First-principles data

Formula	System	Functional	Remark	Result
Ga-site W with added H close to the a-Al2O3/a-InGa3Zn2O8 interface	0.6 Å into the a-InGa3Zn2O8 from interface 1	HSE06 hybrid DFT	one site in one model; includes a wider rearrangement of the stack; the passivant doesn't stay bonded at the defect; an unsure charge correction; not checked against measurements	binding energy (positive if bound) relative to a free H atom (Fermi level at the VBM of amorphous InGa3Zn2O8) 7.25 eV; binding energy (positive if bound) relative to a free H atom (Fermi level at mid-gap of amorphous InGa3Zn2O8) 5.82 eV; binding energy (positive if bound) relative to a free H atom (Fermi level at the CBM of amorphous InGa3Zn2O8) 4.39 eV
aqueous In-Sb scission with OH⁻ as the etching species (In(OH)2(H2O)-SbH2 cluster for InSb)	reactants plus 3 explicit H2O, etchant conc. 1 M, hydrolysis route	ωB97M-V/SMD//B3LYP-D4	this method missed its lab check; the metal has fewer neighbors than in many solids, so may react far more easily than its film; the metal may hold too few waters; ωB97M-V's barriers on metals are below measured ones	Gibbs energy barrier at 25 °C (largest rise from the reactants or any minimum reached first) 124.1 kJ/mol; log10 of the Eyring rate per bond in s⁻¹ (25 °C, 1 mol/L of etchant) -8.9
reaction 3/2 Rh(s) + O3(g) → 3/2 RhO2(s)	-	rev-vdW-DF2	not checked against measurements	electronic reaction energy -5.55 eV; reaction free energy with each gas at 1 bar (200 °C) -4.43 eV; reaction free energy with each gas at 1 bar (300 °C) -4.21 eV; reaction free energy with each gas at 1 bar (400 °C) -3.99 eV
Mo on Ti's site in amorphous Ru50Ti50	mean over sites	r2SCAN meta-GGA	not checked against measurements; a learned potential made the glass; only 1 site gave a value; sites were chosen for an easy hop of the host's atom	barrier to hop into a neighbouring Ti vacancy 2.11 eV
1-dimethylamino-2-propanol adsorbed on bare Cu(111)	intact molecule, surface coverage 1.14 nm^-2	r2SCAN+rVV10	-	deformation energy of the surface 0.14 eV; deformation energy of the adsorbate 0.29 eV; interaction energy of the deformed adsorbate and surface -1.47 eV; nonlocal dispersion term of the adsorption energy -0.61 eV
interstitial Ga atom in amorphous SiOC with 9% C and no H	mean over the most stable site of each cell	r2SCAN+rVV10 on r2SCAN geometries	not checked against measurements; the glass is a bond-switching model	transition level above valence band (+1/0) 3.19 eV
clean AlN(10-10) surface	reaction Si (adatom) + Al (top layer) → Si (top layer) + Al (adatom) (incorporation of an adatom), 1.23 nm² slab cell	r2SCAN+rVV10	not checked against measurements	incorporation energy (negative if favourable) 0.05 eV
bare Si(100), with buckled dimers (p(2×2))	Cl atom (bonded to Si of the surface) of reacted SiH3Cl (split into SiH3 (on Si) and Cl (on Si)), coverage 0.85 per nm²	r2SCAN+rVV10	other products may be lower	bond length Cl-Si (to the surface) 2.08 Å; height above the adsorbate-free surface's top heavy atom 1.6 Å
β-trisilicon tetranitride	nitrogen on the silicon site (N_Si), total spin moment of 1 μB in the -2 charge state and 0 μB in the -3 charge state	r2SCAN meta-GGA	such energies were too low in their lab check	vertical emission energy if radiative (electron capture at charge -2) 0.09 eV; vertical photoionization energy (electron release from charge -3) 3.46 eV; vertical emission energy if radiative (hole capture at charge -3) 1.53 eV; vertical photoionization energy (hole release from charge -2) 4.89 eV
bond-breaking step CH3CH2OH* → CH3CH2O* + H* on fluorine-precovered molybdenum (110), 10.7 F nm⁻²	simulation cell of 1.12 nm² in the surface plane	harmonic transition-state theory on optB88-vdW//rev-vdW-DF2	the same calculation in rev-vdW-DF2 missed its lab check on clean surfaces' barriers; the layer has a lower arrangement that the search missed; the barrier may be too high, as the path starts above the reactants' lowest state	log10 of the forward rate constant in s⁻¹ (200 °C) 5.7; log10 of the forward rate constant in s⁻¹ (300 °C) 7.1; log10 of the forward rate constant in s⁻¹ (400 °C) 8.0; log10 of the backward rate constant in s⁻¹ (300 °C, per site at unit coverages) -2.8
amorphous In-Ga-Zn oxide (In:Ga:Zn = 10:1:1)	In atom (neighbours O at 2.04, 2.07, 2.13 and 2.53 Å; H at 1.84 Å; nearest metal In at 3.22 Å; 1.84 Å from the defect) at an O vacancy holding one H (charge +1; as H on metal; the missing O was bonded to 3 In and 1 Zn; nearest metals In at 2.1 Å, In at 2.2 Å, Zn at 2.4 Å, In at 2.8 Å and In at 3.4 Å)	HSE06 ΔSCF on r2SCAN geometries	not checked against measurements; a learned potential made the glass; without the cell's charged background, about 0.2 eV higher per unit of positive charge	core-level In 3d binding-energy shift (relative to its element's mean in the defect-free film) 0.14 eV
bare (111) face of platinum	inhibitor layer of 3-hexyne (bound by hexyne → C6H9* + ½ H2), lateral cell area: 1.67 nm²	r2SCAN+rVV10	this method missed its lab check on layers' densities and losses	reaction energy per added molecule (from 0 to 0.6 per nm²) -2.93 eV; reaction energy per added molecule (from 0.6 to 1.2 per nm²) -2.78 eV; reaction energy per added molecule (from 1.2 to 1.8 per nm²) -2.52 eV; reaction energy per added molecule (from 1.8 to 2.4 per nm²) -2.21 eV; reaction energy per added molecule (from 2.4 to 3 per nm²) -1.28 eV; reaction energy per added molecule (from 3 to 3.6 per nm²) 0.32 eV
t-hafnium(IV) oxide	iron in an interstitial position (Fe_i)	r2SCAN with HSE06 band edges	a lower state may be missing; such peaks were too low in GaN	emission peak if radiative (electron capture at charge +3) 2.53 eV
adsorbed COH on Rh(111) with preadsorbed O at 6.0 atoms/nm²	simulation cell of 1.01 nm² in the surface plane	rev-vdW-DF2	-	net Bader charge on the adsorbate -0.08 e; work function change on adsorption -0.44 eV; highest harmonic wavenumber of the adsorbate 3530 cm-1
amorphous SiO2 with a methylated surface, used as a model of SiOCH, having 2.8 Si-CH3 and 1.4 OH per square nanometer	RuO4 adsorbed on a full inhibitor layer of methanesulfonic acid (bound by MeSO3H + OH* → CH3SO3* + H2O; 0.7 per nm²), lateral cell area 1.45 nm², under 10 Pa of gas	transition-state theory on optB88-vdW//r2SCAN+rVV10	not checked against measurements; one patch of a glass that a learned potential made; the slab may have a lower form; with estimated vibrations	log10 of the equilibrium fractional coverage by the intact molecule, ignoring reactions (250 °C) -6.4
pristine TiN(100) compared to amorphous Si3N4 bearing NH2 (4.3 nm⁻²) and NH (4.3 nm⁻²)	initial uptake of tricarbonyl(trimethylenemethane)ruthenium after the inhibitor thiophene (100 Pa; a layer with a one-molecule gap in each cell wherever it stays), gas-phase precursor at a pressure of 10 Pa	transition-state theory on optB88-vdW//r2SCAN+rVV10 (no better than guessing on published processes)	r2SCAN+rVV10 missed its lab check on sticking probabilities; first steps on ideal surfaces, not a film's selectivity; one patch of a glass that a learned potential made; the limits are for a further step that takes 1 s or no time; the slab has a lower form; this approach missed its lab check on selectivity	lower limit of log10 of the uptake rate on TiN(100) over that on Si3N4 (150 °C) 5.0; lower limit of log10 of the uptake rate on TiN(100) over that on Si3N4 (250 °C) 1.6; lower limit of log10 of the uptake rate on TiN(100) over that on Si3N4 (350 °C) -0.8; upper limit of log10 of the uptake rate on TiN(100) over that on Si3N4 (150 °C) 11.7; upper limit of log10 of the uptake rate on TiN(100) over that on Si3N4 (250 °C) 11.2; upper limit of log10 of the uptake rate on TiN(100) over that on Si3N4 (350 °C) 9.0